At the rev-vdW-DF2 with HSE06 band edges level, Sr_Al in Al7GaN8 (Cm, #8) (an ordered alloy, on the 2a site with 4 N neighbours at a mean 1.90 Å, with the pure elements as reservoirs) (remark: not converged with the cell's size; not checked against measurements) shows a formation energy with Fermi level in mid gap of 4.73 eV and a most stable charge with Fermi level in mid gap of -1 e.

According to rev-vdW-DF2, the TS geometry for migration of atomic oxygen into the CoSi(100) surface terminated by both Co and Si (the most weakly bound atom of an adsorbed layer of 10.3 O atoms/nm² (8 per cell), with the others left on the surface, between its most stable site on the surface and that up to 2.15 Å deep) (remark: the highest saddle may be that of a move along the surface; the saddle leads to a state with another adatom moved) has a height of O above the clean surface's top atoms of 0.52 Å, a distance from O to the nearest Si of 1.78 Å, a distance from O to the nearest Co of 2.02 Å, a distance from O to the nearest other O of the layer of 2.36 Å and a Bader charge of O of -1.48 e.